Crystal & System & Theory & Shortest bond length O-Al [Å] & Longest bond length O-Al [Å] & Bond length O-B (to the adsorbate) [Å] \\
\hline
bare (0001) surface of α-Al$_2$O$_3$ & surface O atom (bonded to 3 Al, and to B of the adsorbate; level with the adsorbate-free surface's top heavy atom) beside intact adsorbed BH3, θ = 0.73 nm⁻² & r2SCAN+rVV10 & 1.79 & 2.02 & 1.56 \\